crystal, case, functional, remark, activation barrier from the adsorbed reactant [eV], energy of the transition state relative to the gas-phase reactant [eV], "energy of the transition state less that on the clean surface, both relative to the gas [eV]"
the reaction H2O* → OH* + H* on Ir(211) precovered with 9.1 O per nm², 1.09 nm² cell, r2SCAN+rVV10//rev-vdW-DF2, the same calculation in rev-vdW-DF2 missed its lab check on clean surfaces' barriers; the layer has a lower arrangement that the search missed; the search may have missed a lower arrangement of the layer, 1.46, 0.12, 0.33